Calculated properties

formula, symmetry, measured, theory, enthalpy of formation [eV per atom]
Zn2Si5O12, "C2, monoclinic", -, DFT-r2SCAN, -2.69
V3CP, "Cmcm, orthorhombic", -, DFT-r2SCAN, -0.79
RbTa3Mo6Si18N36, "P-6, hexagonal", -, DFT-r2SCAN, -1.15
Ti10Ge5N18, "Cm, monoclinic", -, DFT-r2SCAN, -1.19
lanthanum pentanickel, "P6/mmm, hexagonal", "formation enthalpy -161.4 kJ/mol, or -0.2788 eV/atom (298 K, Al solution calorimetry)", DFT (LDA), -0.27
NaTcO3, "P2_1/m, monoclinic", -, DFT-r2SCAN, -1.75
Ta2PtC2, I4/mmm, -, DFT-PBEsol, -0.56
CoNi5Al2, "I4/mmm, tetragonal", -, DFT-r2SCAN, -0.36
Hf2S, P63/mmc, -, DFT-r2SCAN, -1.17
Ga16Sn7GeO40, "Pmm2, orthorhombic", -, r2SCANh, -1.93
AcNi2As2, I4/mmm, -, DFT-r2SCAN, -0.84
Si3AsN3, "P6_3mc, hexagonal", -, DFT-HSE06, -0.64
NaAg3Ti2O6, C2/m, -, DFT-HSE06, -1.89
Mg4Ag11Be, "P4mm, tetragonal", -, DFT-r2SCAN, -0.08
Ca15OsO16, "Cmmm, orthorhombic", -, DFT-r2SCAN, -2.99
Ta12Nb12Sn7C12, P-6m2, -, DFT-r2SCAN, -0.53
AgCuGaAlS4, "P222_1, orthorhombic", -, r2SCAN+rVV10, -0.78
Rb3Al2H3F6, "P6_3/m, hexagonal", -, r2SCAN+rVV10, -2.47
Rb2BaAu4, "I-42d, tetragonal", -, DFT-r2SCAN, -0.40
KMo2(PO4)3, "Pbcn, orthorhombic", -, r2SCAN+U, -2.33
MgNiSiO4, Imma, -, r2SCAN+U, -2.59
Sr9Lu3ScGa2O18, "P-3c1, trigonal", -, DFT-r2SCAN, -3.11
Zr2CuN, "P6_3/mmc, hexagonal", -, DFT-r2SCAN, -0.90
GeSi38BC39As, P1, -, DFT-r2SCAN, -0.25
HgZn2BeTe4, "P-42m, tetragonal", -, r2SCAN+rVV10, -0.40
GaV2O4, I41/amd, -, DFT-r2SCAN, -2.42
copper indium diselenide, "C2/m, monoclinic", CuInSe2 (I-42d): formation enthalpy -200 kJ/mol, r2SCAN+rVV10, -0.46
NaBiTiO4, "P2_1/c, monoclinic", -, r2SCAN+rVV10, -2.38
NaLa10Ru6Rh4Si8O, "Amm2, orthorhombic", -, DFT-r2SCAN, -0.98
Sc2Be15Si2, R-3m, -, DFT-r2SCAN, -0.15
Sr3Ge4, "Cmcm, orthorhombic", -, DFT-r2SCAN, -0.59
Zr6Pb3C4, "P-6m2, hexagonal", -, DFT-PBEsol, -0.75